First-principles data

Within B1WC, BeZnTeS (space group Cm) (remark: doubtful: it includes the strain energy of another functional's geometry) is found to have an E_mix (ref. BeZnS2 and BeZnTe2, both Cm) of 60.18 meV/atom.